Simulation summary

We ran r²SCAN+rVV10//rev-vdW-DF2 on (CH3)2NNH2* → CH3N(CH2)NH2* + H* on Rh(111) already carrying 9.9 × 10¹⁴ CO/cm² (surface cell area 1.01 nm²) (remark: the same calculation in rev-vdW-DF2 missed its lab check on clean surfaces' barriers; the layer rearranges into a higher form than its reference, and a lower one may exist; any barrier to entering the layer is left out; the slab's lower magnetic state isn't used) and found that its apparent activation energy relative to the gas-phase reactant is -1.29 eV. When the reaction Co(tmeda)Cl2* → Co(CH3N(CH3)CH2CHN(CH3)CH3)Cl2* + H* on Co(0001) (tmeda: tetramethylethylenediamine) is calculated with rev-vdW-DF2 (remark: this method missed its lab check; the barrier may be far too high, as the path may not begin at the reactant's lowest pose; it probably has a faster way to split; further bonds break past the saddle), the apparent activation energy relative to the gas-phase reactant is -0.42 eV. We ran RPBE//rev-vdW-DF2 on the reaction Ir(Me-amd)(CO)2* → Ir(CO)2* + Me-amd* on Ir(111) precovered with 7.4 O per nm² (1.61 nm² cell, Me-amd: N,N'-dimethylacetamidinate) (remark: DFT didn't follow the whole path) and found that its apparent activation energy relative to the gas-phase reactant is 1.30 eV. We ran r²SCAN+rVV10//rev-vdW-DF2 on the reaction Co(iPr-amd)2* → Co(iPr-amd)* + iPr-amd* on Si-terminated CoSi2(111) precovered with 5.4 Cl per nm² (1.49 nm² cell, iPr-amd: N,N'-diisopropylacetamidinate) (remark: the same calculation in rev-vdW-DF2 missed its lab check on clean surfaces' barriers; a lower path may have been missed; may be bound too weakly, as this method favours another spin) and found that its apparent activation energy relative to the gas-phase reactant is 0.99 eV. When the reaction CH3OH* → CH3* + OH* on Mo(110) precovered with 1.1 PhMe per nm² (surface cell area 1.75 nm²) is calculated with RPBE//rev-vdW-DF2 (remark: any barrier to entering the layer is left out), the apparent activation energy relative to the gas-phase reactant is 0.82 eV. When the reaction SiH3CH3* → CH3* + SiH3* on Si-terminated PtSi(011) (axes b < a < c) precovered with 4.4 PF3 per nm² (surface cell area 1.58 nm²) is calculated with r²SCAN+rVV10//rev-vdW-DF2 (remark: the same calculation in rev-vdW-DF2 missed its lab check on clean surfaces' barriers; counts from the reactant's rearranged layer; the search may have missed a lower arrangement of the layer), the apparent activation energy relative to the gas-phase reactant is 0.75 eV and the transition-state destabilisation relative to the clean surface, both energies referenced to the gas (positive = less stable) is -0.08 eV. We ran RPBE//rev-vdW-DF2 on Al(acac)Cl2(a) → AlCl2(a) + acac(a) on Al-terminated NiAl(100) (acac: acetylacetonate) (remark: DFT didn't follow the whole path) and found that its apparent activation energy relative to the gas-phase reactant is -0.99 eV. We ran RPBE//rev-vdW-DF2 on the reaction Ru(dmpd)2* → Ru(dmpd)* + dmpd* on Ru(10-15) precovered with 5.9 CO per nm² (1.69 nm² cell, dmpd: 2,4-dimethylpentadienyl) (remark: a lower path may have been missed; any barrier to entering the layer is left out; DFT didn't follow the whole path; the top lies below the separated reactants or products) and found that its apparent activation energy relative to the gas-phase reactant is 1.32 eV. We ran RPBE//rev-vdW-DF2 on the reaction AlH3(N(CH3)3)* → AlH3* + N(CH3)3* on Al/Sc-terminated Al3Sc(111) precovered with 6.9 Cl per nm² (1.16 nm² cell) (remark: only an estimate, as no saddle converged) and found that its apparent activation energy relative to the gas-phase reactant is 0.41 eV and its transition-state destabilisation relative to the clean surface, both energies referenced to the gas (positive = less stable) is 0.58 eV. We ran RPBE//rev-vdW-DF2 on AlI3* → AlI2* + I* on Al-terminated θ-CuAl2(001) with 8.2 Cl/nm² preadsorbed (surface cell area 1.46 nm²) (remark: the surface itself rearranges; the layer rearranges into a higher form than its reference, and a lower one may exist; any barrier to entering the layer is left out) and found that its apparent activation energy relative to the gas-phase reactant is 1.36 eV. When the reaction NiCp(NO)* → Ni(NO)* + (Cp)* on Ni-terminated δ-Ni2Si(100) (axes b < a < c) precovered with 22.9 Ni per nm² (surface cell area 1.05 nm²) is calculated with r²SCAN+rVV10//rev-vdW-DF2 (remark: the same calculation in rev-vdW-DF2 missed its lab check on clean surfaces' barriers; the saddle has no imaginary mode on a rigid slab; may include the slab's own magnetism), the apparent activation energy relative to the gas-phase reactant is -3.74 eV. When TaF5* dissociation to TaF4* + F* on the (10-12) face of Si-terminated TaSi2 carrying 3.9 N(CH3)2 per nm² (surface cell area 1.53 nm²) is calculated with RPBE//rev-vdW-DF2 (remark: the layer rearranges into a higher form than its reference, and a lower one may exist), the apparent activation energy relative to the gas-phase reactant is 3.08 eV. When the reaction Ni(tmeda)Cl2* → NiCl2* + tmeda* on Ni/Si-terminated NiSi(111) precovered with 3.9 I per nm² (1.54 nm² cell, tmeda: tetramethylethylenediamine) is calculated with RPBE//rev-vdW-DF2 (remark: the path may rise further; any barrier to entering the layer is left out; only an estimate, as no saddle converged; may be bound too weakly, as this method favours another spin), the apparent activation energy relative to the gas-phase reactant is 1.19 eV. We ran RPBE//rev-vdW-DF2 on bromine transfer to the surface (MoBr4* → MoBr3* + Br*) on tetragonal MoSi2(112) with Si termination and an initial Si adatom density of 16.9 nm⁻² (surface cell area 1.24 nm²) (remark: the layer has a lower arrangement that the search missed; the saddle has no imaginary mode on a rigid slab; the surface itself rearranges; counts from the reactant's rearranged layer) and found that its apparent activation energy relative to the gas-phase reactant is -1.10 eV. We ran r²SCAN+rVV10//rev-vdW-DF2 on the reaction Ru(acac)2(CO)2* → Ru(acac)2(CO)* + CO* on Al-terminated RuAl(100) precovered with 1.9 acac per nm² (1.61 nm² cell, acac: acetylacetonate) (remark: the same calculation in rev-vdW-DF2 missed its lab check on clean surfaces' barriers; any barrier to entering the layer is left out) and found that its apparent activation energy relative to the gas-phase reactant is -2.58 eV. When H loss from SiH2Cl2* to form SiHCl2* and H* on the Si-terminated (111) facet of C54-type TiSi2 already bearing 5.9 I adatoms per nm² (surface cell area 1.36 nm²) is calculated with optB88-vdW//rev-vdW-DF2 (remark: the same calculation in rev-vdW-DF2 missed its lab check on clean surfaces' barriers; the layer has a lower arrangement that the search missed; the surface itself rearranges; counts from the reactant's rearranged layer; the top may be too high, as its layer is in a higher form than the reactant's), the apparent activation energy relative to the gas-phase reactant is 0.69 eV. We ran optB88-vdW//rev-vdW-DF2 on F loss from adsorbed IrF6 to give IrF5* and F* on the Al/Ir termination of IrAl(110) after preadsorption of 7.8 H atoms nm⁻² (surface cell area 1.02 nm²) (remark: the same calculation in rev-vdW-DF2 missed its lab check on clean surfaces' barriers; the layer rearranges into a higher form than its reference, and a lower one may exist) and found that its apparent activation energy relative to the gas-phase reactant is -4.69 eV.